Task: estimate the transition-state theory on optB88-vdW//r²SCAN+rVV10 (no better than guessing on published processes) result for the initial uptake of tetrakis(dimethylamido)hafnium after the inhibitor (diethylamino)trimethylsilane (100 Pa; a full layer wherever it stays) on bare W(110) versus amorphous HfO2 with 6.7 OH per nm² (precursor at 10 Pa) (remark: r2SCAN+rVV10 missed its lab check on sticking probabilities; first steps on ideal surfaces, not a film's selectivity; one patch of a glass that a learned potential made; the limits are for a further step that takes 1 s or no time; this approach missed its lab check on selectivity; uptake on W(110) may be too high).
Answer: lower bound on log10 of the ratio of uptake rates, W(110) to HfO2, at 150 °C -13.4 and log10(uptake rate on W(110) / uptake rate on HfO2) at 150 °C, upper limit -0.5